First-principles data

Al3Nb3N8 (Pm) | PBEsol | average Nb-site bond length (4 nearest neighbors) 1.950 angstrom
NbSiC2 (Pm) | r2SCAN | average Nb-site bond length (4 nearest neighbors) 2.091 angstrom
Pb3Nb2O8 (C2) | PBEsol | average Nb-site bond length (4 nearest neighbors) 1.859 angstrom
NbSiCSn (Cm) | PBEsol | average Nb-site bond length (4 nearest neighbors) 2.654 angstrom